Task: estimate the HSE result for the ilmenite-type magnesium metastannate (11-20) surface (film 5.3 angstroms in thickness).
Answer: calculated band gap 3.57 eV
In experiments on MgSnO3 (phase not stated), the optical gap is 3.38 eV (film, direct allowed, spray-deposited from 1:1 Mg:Sn solution, annealed at 500 C, Tauc plot).